| Compound | Case | Theory | Remark | Result |
|---|---|---|---|---|
| crystalline AlV in contact with amorphous HfSiO₄, with 2 interfacial O atoms per nm² | - | r²SCAN with HSE06 band edges | a learned potential made the glass; doubtful | EF − Ev at the interface 4.606 eV |
| InSe(0001) [P6₃/mmc]/SiO₂(001) [P4₁2₁2] heterojunction | - | r²SCAN+rVV10 with HSE06 band edges | - | valence band discontinuity ΔEv (positive if higher in the film) 3.14 eV; conduction band discontinuity ΔEc (positive if higher in the film) -3.29 eV |
| Fd-3m C(100) on P63/mmc Ru(10-11) | - | r²SCAN+rVV10 | carriers leaked into the film; this method missed its lab check | film's out-of-plane static permittivity 5.88 |
| Sb in place of As at the interface of Pt(001) on GaAs(001) | 0.78×10¹⁴ per cm² | r2SCAN meta-GGA | an idealized interface; this method failed its lab check on Si and Ge | energy to transfer the dopant from the GaAs interior to the interface -0.21 eV; ΔSBH for electrons (doped − undoped) 0.08 eV |